- HfO2 (C2/m): GGA-PBEsol ΔHf -3.60 eV per atom; vs experiment: HfO2 (phase not stated): formation enthalpy -1140 kJ/mol, or -3.93 eV/atom (293 K)
- ZnGa2S4 (zinc thiogallate), atomically thin sheet: HSE06 electron affinity (EA) 3.44 eV